DFT results

- GaS (space group R3m, no. 160), biaxially strained by +3% in the (0001) plane: r2SCAN+D3(BJ) relative change in the (0001) interplanar spacing -1.875 %
- ZnInAsSe (space group R3m, no. 160), biaxially strained by +0.5% in the (0001) plane: HSE06 relative change in the (0001) interplanar spacing -0.305 %
- NaRb2TlF6 (space group R-3, no. 148), biaxially strained by -2.25% in the (0001) plane: r²SCAN relative change in the (0001) interplanar spacing 2.395 %
- BaCO3 (space group R3m, no. 160), biaxially strained by -1% in the (0001) plane: HSE06 relative change in the (0001) interplanar spacing 1.594 %
- PtCoO2 delafossite, biaxially strained by +2.4% in the (0001) plane: r²SCAN relative change in the (0001) interplanar spacing -1.026 %
- ordered W0.5Mo0.5S2 (space group P-6m2, no. 187), biaxially strained by +1.5% in the (0001) plane: r2SCAN+D3(BJ) relative change in the (0001) interplanar spacing -0.529 %
- 4H hexagonal Ag, biaxially strained by -2% in the (0001) plane: r²SCAN relative change in the (0001) interplanar spacing 1.762 %
- InGaSSe (space group R3m, no. 160), biaxially strained by -2% in the (0001) plane: r2SCAN+D3(BJ) relative change in the (0001) interplanar spacing 1.164 %
- NbWSSe3 (space group P3m1, no. 156), biaxially strained by -1.6% in the (0001) plane: r2SCAN+D3(BJ) relative change in the (0001) interplanar spacing 0.542 %
- TiMoSi3C5 (space group P3m1, no. 156), biaxially strained by -1% in the (0001) plane: r²SCAN relative change in the (0001) interplanar spacing 0.500 %
- Cs2SnHgBr6 (space group R-3, no. 148), biaxially strained by +1.2% in the (0001) plane: HSE06 relative change in the (0001) interplanar spacing -1.438 %
- ZrSn2S5Se (space group P3m1), +0.8% biaxial strain in the (0001) plane: r2SCAN+D3(BJ) relative change in the (0001) interplanar spacing -0.529 %
- GaB2P3 (space group P3m1), -1.6% biaxial strain in the (0001) plane: r²SCAN relative change in the (0001) interplanar spacing 0.456 %
- ordered Ga0.5Al0.5As (space group P3m1, no. 156), biaxially strained by +1.5% in the (0001) plane: r²SCAN relative change in the (0001) interplanar spacing -0.559 %
- ordered Ga0.5Al0.5Sb (space group R3m, no. 160), biaxially strained by +2.4% in the (0001) plane: r²SCAN relative change in the (0001) interplanar spacing -1.078 %
- MgSnBr6 (space group R-3, no. 148), biaxially strained by +1.5% in the (0001) plane: r²SCAN relative change in the (0001) interplanar spacing -0.942 %
- AgAlSe2 (space group P3m1, no. 156), biaxially strained by -1% in the (0001) plane: r²SCAN relative change in the (0001) interplanar spacing 0.542 %
- Te2Se (space group R3m, no. 160), biaxially strained by +1.2% in the (0001) plane: r2SCAN+D3(BJ) relative change in the (0001) interplanar spacing -1.053 %
- Ba2LaNbO6 (space group R-3, no. 148), biaxially strained by +0.8% in the (0001) plane: r²SCAN relative change in the (0001) interplanar spacing -0.764 %
- SrAl2C2 (space group P-3m1, no. 164), biaxially strained by +1.6% in the (0001) plane: r²SCAN relative change in the (0001) interplanar spacing -0.559 %
- ordered Mg0.5Zn0.5Se (space group R3m, no. 160), biaxially strained by -2.4% in the (0001) plane: r²SCAN relative change in the (0001) interplanar spacing 1.723 %
- ordered In0.5Ga0.5S (space group R3m, no. 160), biaxially strained by -1% in the (0001) plane: r2SCAN+D3(BJ) relative change in the (0001) interplanar spacing 0.626 %
- Nb3MoS8 (space group R3m, no. 160), biaxially strained by +3% in the (0001) plane: rVV10 relative change in the (0001) interplanar spacing -1.621 %
- AlB2-type ScB2 (space group P6/mmm), +1.6% biaxial strain in the (0001) plane: PBEsol relative change in the (0001) interplanar spacing -0.590 %